We ran PBE on perovskite lanthanum lutetium oxide and found that its V/N is 15 Å3/atom.
When V_Ti× (site 2 of 3) in ZrTi₅N₆ [#12] (36-atom host supercell, chemical potentials taken from the elemental phases) is calculated with PBE (remark: doubtful: it includes the strain energy of another functional's geometry), the energy of formation is 3.4 eV.
When Ni2GaAl2 [P3m1] is calculated with LDA, the elastic constant C33 is 345.6 GPa and the elastic constant C44 is 88.18 GPa.
When Ta_Ti (11-fold site) in omega-titanium (1/36 substitution) is calculated with rev-vdW-DF2 (remark: doubtful: it includes the strain energy of another functional's geometry), the ΔE_sub is 0.4 eV.
When HfSnSi₂O₈ [#119] is calculated with SevenNet-0 (machine-learned potential), the bulk modulus is 202 GPa.
We ran r2SCAN on N substituting for Se in ZnAlInSe4 [I-4] (1 in 20) and found that its calculated widest DOS gap near the Fermi level E_F is 1.319 eV and its calculated occupied-unoccupied gap is 0.580 eV.
We ran PET-MAD-S 1.6 (machine-learned potential) on a sheet of SnGeS2Se2 [Pm] (1 layer) (remark: doubtful: it includes the strain energy of another functional's geometry) and found that its formation energy from the elements is -0.3 eV/atom.
We ran PET-OMAD-S+D3(BJ) (machine-learned potential) on a 2D slab of ZrPtS₂Se₂ [#6] (1-layer) and found that its cleavage energy is 0.8 J/m^2.
When Sn_Sb (6-fold site) in GeSb₄Te₄ [#164] (1/16 substitution) is calculated with PBE, the ΔE_sub is -0.6 eV.
We ran r²SCAN+D3(BJ) on SnGeS4 [I41/a] and found that its V/N is 24 Å3/atom.
When zinc-blende tantalum monocarbide is calculated with r2SCAN, the cell length a is 4.812 angstrom, the density is 11.50 g/cm³, the mean nearest-neighbour distance is 2.084 angstrom and the shortest nearest-neighbor distance is 2.084 angstrom. Experiment gives TaC (fcc, Fm-3m) a density of 14.5 g/cm³.
When In₂GaSb₂As [#8] is calculated with PBE, the V/N is 32 Å3/atom.
When a 2D slab of ordered Mo₀.₅W₀.₅Te₂ [#12] (1-layer) is calculated with PBE0@PBE, the ionization potential (IP) is 5.3 eV.
We ran r2SCAN on a 2D slab of GeBi₂Te₄ [#166] (thickness of 2 layers) and found that its ionization potential (IP) is 5.1 eV.
When V_Si× (site 1 of 8) in Sn₃GeSi₈ [#8] (periodic cell with 36 atoms) is calculated with PBEsol, the calculated occupied-unoccupied gap is 0.000 eV.
We ran PW91 on the (112̄0) surface plane of CuPt-ordered GaP₀.₅As₀.₅ [#160] (film thickness 5.9 Å) (remark: doubtful: it includes the strain energy of another functional's geometry) and found that its specific surface energy is 0.7 J/m^2.
When the (001) surface plane of B20 nickel monosilicide (film thickness 11.2 Å) is calculated with PBEsol, the workfunction is 4.8 eV. Measurements on NiSi (Pnma) find a work function of 4.82 eV.
We ran PBEsol on WMo₂C₃ [#187] and found that its DOS near E_F (about ±0.2 eV) is 0.190 states/eV per atom.
We ran PBEsol on ordered NaSbSe₁.₇₅S₀.₂₅ [#160] and found that its density is 4.838 g/cm³, its mean nearest-neighbour distance is 2.866 angstrom, its cell length a is 8.139 angstrom, its c-axis length is 20.89 angstrom and its average distance from Na to its 6 nearest neighbors is 2.996 angstrom.
We ran PBE+D3(BJ) on As_S in sulphur [#154] (1/27 substitution) (remark: doubtful: it includes the strain energy of another functional's geometry) and found that its ΔE_sub is 0.9 eV.
We ran PBE on the (110) surface plane of calcium sulphate [#216] (film thickness 9.1 Å) and found that its calculated lowest direct band-gap energy E_dir is 4.018 eV.
When V_Se× in ordered GaTe₀.₅Se₀.₅ [#160] (periodic cell with 28 atoms) is calculated with LDA, the calculated occupied-unoccupied gap is 0.061 eV.
We ran PBE on the (100) surface plane of ordered Mg₀.₅Zn₀.₅O [#40] (film thickness 14.8 Å) and found that its specific surface energy is 1.3 J/m^2.
When a 2D slab of TaMoSe₂S₂ is calculated with r2SCAN (remark: doubtful), the workfunction is 5.8 eV.
We ran PET-OMat-S (machine-learned potential) on ZrWN₂ [#174] and found that its formation energy from the elements is -1.1 eV/atom.
We ran PET-OMAD-S (machine-learned potential) on the (112̄0) surface plane of ordered SnS₀.₂Se₀.₈ [#166] (film thickness 8.4 Å) and found that its specific surface energy is 0.3 J/m^2.
We ran PBEsol on Li₄TaBiNb₂O₁₂ [#146] and found that its elastic constant C33 is 241.2 GPa, its elastic constant C44 is 81.65 GPa, its Γ-point frequency of the computational cell's topmost phonon branch is 870.7 cm⁻¹, its isotropic Poisson ratio (VRH) is 0.230, its polycrystalline longitudinal sound velocity is 6.009 km s⁻¹ and its transverse sound velocity v_t of the polycrystalline aggregate is 3.557 km s⁻¹.
We ran PBEsol+D3(BJ) on ordered Ga₀.₅Al₀.₅As₀.₅Sb₀.₅ [#160] (remark: doubtful: it includes the strain energy of another functional's geometry) and found that its formation energy from the elements is -0.1 eV/atom.
We ran r²SCAN+D3(BJ) on the (110) surface of zinc-blende HgSe [F-43m] (8.8 Å film) and found that its electron affinity χ is 4.7 eV.
We ran LDA on NiH [Fm-3m] and found that its DOS near E_F (about ±0.2 eV) is 0.392 states/eV per atom and its mean magnitude of the group velocity on the Fermi surface is 4.295 10⁵ m/s.
When Ni₂AuIn₂ [#156] is calculated with MACE-MPA-0 (machine-learned potential), the bulk modulus is 102 GPa.
When the (001) surface plane of C54 titanium digermanide [#70] (film thickness 13.2 Å) is calculated with LDA, the DOS near E_F (about ±0.2 eV) is 0.731 states/eV per atom.